DFT results

A He interstitial defect in hcp cobalt (space group P6_3/mmc) (ground-state configuration along the migration path) was studied in RPBE (remark: a rival form or path lies close; this method missed its lab check), where its P_min, lowest principal value of the elastic dipole tensor P_ij (P > 0 for expansion) equals 7.8 eV, its second-largest principal component of the elastic dipole tensor (positive if the defect expands the lattice) equals 10.9 eV and its P_1 (elastic dipole principal values ordered P_1 ≥ P_2 ≥ P_3, positive for dilatation of the crystal) equals 10.9 eV.

A La atom occupying a Zn lattice site in ordered inverse spinel zinc orthostannate (space group P4_122) (at the 4c position, 4 × O at ⟨d⟩ = 1.99 Å) was studied in r2SCAN, where its lanthanum Bader net charge at a total defect charge of +1 equals 2.16 e.

Within ωB97M-V//ωB97X-D3(BJ), the reaction InOCl(g) + e⁻ → InCl(g) + O⁻(g) (remark: not checked against measurements) is found to have a 0 K thermochemical threshold energy of 0.60 eV.

Within harmonic transition-state theory on r2SCAN+rVV10//rev-vdW-DF2, the surface reaction CH3CH2CH2_ads → CH3CHCH2_ads + H_ads on NiSi(010) terminated by both Ni and Si atoms (axis convention b < a < c) (remark: the same calculation in rev-vdW-DF2 missed its lab check on barriers) is found to have a log10 of the forward rate coefficient in s⁻¹ at 200 °C of 1.1, a log10 of the forward rate coefficient in s⁻¹ at 300 °C of 3.3, a log10 of the forward rate coefficient in s⁻¹ at 400 °C of 4.8 and a log10 of the reverse reaction rate per site in s⁻¹ at unit coverages and 300 °C of -2.3.

Within r2SCAN-D4//PBE0-D3(BJ), gaseous Fe(tfac)2 (tfac: trifluoroacetylacetonato) is found to have an E(triplet) − E(quintet) of 44.4 kJ/mol.

Within r2SCAN, LN (space group R3c) (LiNbO3 structure, under uniaxial compressive stress along [0001]) (remark: past the first instability in r2SCAN) is found to have a strain perpendicular to both the compression axis and [2-1-10] at 27% axial shortening of 5.3 %, a strain perpendicular to both the compression axis and [2-1-10] at 28% axial shortening of 5.2 %, a strain perpendicular to both the compression axis and [2-1-10] at 28.5% axial shortening of 5.2 %, a strain perpendicular to both the compression axis and [2-1-10] at 29% axial shortening of 5.2 %, a strain perpendicular to both the compression axis and [2-1-10] at 29.5% axial shortening of 5.1 % and a strain perpendicular to both the compression axis and [2-1-10] at 30% axial shortening of 5.1 %.

Within TASK on r2SCAN geometries, the R3m phase of InGaZnO4 with antimony impurities occupying 6.25% of the zinc lattice sites (7.7×10²⁰ per cm³) (crystal with separate Ga and Zn layers, neutral dopants in a periodic supercell, undoped r2SCAN lattice parameters, C_s site symmetry, without SOC) (remark: the same calculation in HSE06 missed its lab check; the Fermi level is uncertain) is found to have a Fermi level relative to the valence band maximum of 3.681 eV and an increase in the optical absorption threshold energy of 1.013 eV.

gaseous Au(CO) (name: carbonylgold) was studied in ωB97M-V//ωB97X-D3(BJ), where its Au 6s contribution to the orbital occupied by the extra electron at the optimized anion geometry equals 88 %, its C 2p contribution to the orbital occupied by the extra electron at the optimized anion geometry equals 5 % and its root-mean-square radius of the excess electron's orbital at the optimized anion geometry equals 2.0 Å.

Within r2SCAN+rVV10, wurtzite-structure AlN with 8.33% of its cation sites occupied by B (fully relaxed, single Al44B4N48 SQS) is found to have a mean Bader charge on Al atoms of 2.50 e, a mean Bader charge on B atoms of 2.19 e and a mean Bader charge on N atoms of -2.47 e.

CaNi2Si2 (space group I4/mmm) (r2SCAN-relaxed structure) was studied in r2SCAN + Boltzmann transport with a constant relaxation time (remark: this method missed its lab check on Hall coefficients for a constant mean free path), where its ordinary R_H at 295 K (H ∥ a, low-field limit, negative if electron-like) equals 1.09 ×10⁻¹⁰ m³/C, its normal Hall coefficient at 295 K in a weak magnetic field parallel to c (negative for n-type conduction) equals 0.432 ×10⁻¹⁰ m³/C and its direction-averaged ordinary low-field Hall coefficient R_H at 295 K (negative for electrons) equals 0.874 ×10⁻¹⁰ m³/C.

Within r2SCAN, Ta on Ru's site at the coherent twin boundary on (10-11) in Ru (space group P63/mmc) is found to have a Q_Bader of Ta on the tighter site of the fault plane of 1.37 e, a Ta nearest-neighbour distance at the tighter fault-plane site of 2.552 Å, a tantalum Bader net charge away from the fault (bulk-like site) of 1.40 e, a distance between Ta and its closest neighboring atom, far from the fault of 2.677 Å and a defect relaxation volume away from the fault, in the bulk-like region of 4.2 Å3.

Within PBEsol, O-deficient, Sm-doped monoclinic HfO2 (P21/c), 12.5% of cation sites holding Sm and 3.12% of O sites empty for charge neutrality (fully relaxed, single Hf28Sm4O62 SQS) (remark: not checked against measurements) is found to have an energy difference from the polar Pca2_1 phase, E − E(Pca2_1) of -28.0 meV per formula unit.

TeEt2 adsorbed on bare Cu(111) (molecularly adsorbed at 1.14 per nm²) was studied in r2SCAN+rVV10 (remark: this method missed its lab check), where its adsorption energy (negative if bound) equals -1.56 eV.

Within HSE06, a Cu interstitial defect in alpha-aluminium oxide (spin-1/2 center with charge 0 and roughly C1 symmetry) (remark: this charge is never the stable one) is found to have a total spin population on the Al atoms of 0.29 electrons, a total spin population on the Cu atoms of 0.23 electrons and a total spin population on the O atoms of 0.47 electrons.

Within r2SCAN-D4//PBE0-D3(BJ), the gas-phase reaction Rh(acac)(cod) → Rh(cyclo[CH2CH2CHCHCH2CHCHCH])(acac) + H (acac: acetylacetonate, cod: 1,5-cyclooctadiene) (remark: not checked against measurements) is found to have an enthalpy of reaction at 298 K of 350.4 kJ/mol.

the reaction CH3C(CH2)CH3* → CH3C(CH2)CH2* + H* on Si-terminated tetragonal WSi2(112) was studied in r2SCAN+rVV10//rev-vdW-DF2 (remark: the same calculation in rev-vdW-DF2 missed its lab check), where its barrier height from the adsorbed reactant to the transition state equals 0.74 eV and its TS energy vs. gas-phase reactant equals -0.69 eV.

the Ge–Au pair (neutral atoms, isolated) (lowest-energy electronic solution found, vs. two non-interacting atoms) was studied in scalar-relativistic CCSD(T) (remark: not checked against measurements), where its pair potential V(r) at r = 0.9 Å equals 328.0 eV, its pair potential V(r) at r = 1 Å equals 206.1 eV, its pair potential V(r) at r = 1.1 Å equals 128.5 eV, its pair potential V(r) at r = 1.2 Å equals 79.93 eV, its pair potential V(r) at r = 1.3 Å equals 49.21 eV and its pair potential V(r) at r = 1.4 Å equals 29.85 eV.

Within HSE06, the cross-layer V_Te–N_Te complex in freestanding single-layer 2H-MoTe2 (remark: not checked against measurements) is found to have a neutral defect formation energy referenced to N2 gas and solid Te of 2.42 eV.

the aqueous reaction H3PO4 + H12N4O2Si4 (SMILES O[Si]1(O)N[SiH2]N[SiH2]N[SiH2]N1) → Si(OH)2(OP(O)(OH)2)(NHSiH2NHSiH2NHSiH2NH2) (un-ionized molecules at 1 M in pure water, without explicit solvation) was studied in ωB97M-V/SMD//B3LYP-D4 (remark: checked against only a few measurements), where its ΔG of reaction (25 °C) equals -54.1 kJ/mol and its electronic energy of reaction equals -121.4 kJ/mol.

Within r2SCAN+rVV10//rev-vdW-DF2, the reaction CH4* → CH3* + H* on Ir(111) precovered with 7.8 CH3 per nm² (1.03 nm² cell) (remark: the same calculation in rev-vdW-DF2 missed its lab check on clean surfaces' barriers; the barrier may be too high, as the path starts above the reactants' lowest state) is found to have a barrier height from the adsorbed reactant to the transition state of 1.58 eV, a reverse barrier height, E_b,rev, from products at infinite separation on the surface of 0.70 eV, a TS energy vs. gas-phase reactant of 1.45 eV and a transition-state destabilization relative to the clean surface, both energies referenced to the gas (positive = less stable) of 1.14 eV.

CHCCHCHC* → CCHCHC* + CH* on Ni(111) was studied in harmonic transition-state theory on RPBE//rev-vdW-DF2, where its log10 of the forward rate coefficient in s⁻¹ at 200 °C equals -0.8, its log10 of the forward rate coefficient in s⁻¹ at 300 °C equals 1.6, its log10 of the forward rate coefficient in s⁻¹ at 400 °C equals 3.3 and its log10 of the reverse reaction rate per site in s⁻¹ at unit coverages and 300 °C equals 6.3.

An O atom (of a hydroxyl; neighbours In at 2.20 Å (which has 6 O), In at 2.27 Å (6 O), In at 2.37 Å (5 O); H at 0.977 Å; 0.98 Å from the defect) at interstitial H (charge +1; as a hydroxyl; nearest metals In at 2.5 Å, In at 2.7 Å, In at 2.7 Å, In at 2.9 Å and In at 3.2 Å) in amorphous In-Ga mixed oxide with a molar In-to-Ga ratio of 3:1 (1 eV broadening applied, energy calibrant: measured ZnO peak) was studied in LAK with a full core hole on r2SCAN geometries (remark: such values missed their lab check; a learned potential made the glass), where its E_onset (O K-edge, σ = 0.25 Mb) equals 533.50 eV, its centroid energy of the O K-edge absorption spectrum between 528 and 548 eV equals 539.15 eV, its E_peak (O K-edge XAS, peak 1 of 3) equals 535.9 eV, its photon energy of O K-edge absorption peak 2 of 3 equals 540.6 eV and its O K-edge XAS peak energy E_peak (3rd of 3) equals 546.1 eV.

the appearance of Cl⁺ from gaseous PFCl2 under electron impact (co-products: PFCl + 2 e⁻) was studied in CCSD(T)//ωB97X-D3(BJ) (remark: not checked against measurements), where its 0 K thermochemical threshold energy equals 16.34 eV.

Within r2SCAN, Al on Ta's site in amorphous Cu50Ta50 (mean over sites) (remark: a learned potential made the glass) is found to have a q_Bader(Al) of 1.00 e, a Bader region volume of the Al atom of 10.0 Å3, an atomic magnetic moment of Al of 0.0 μ_B and a NN distance around Al of 2.50 Å.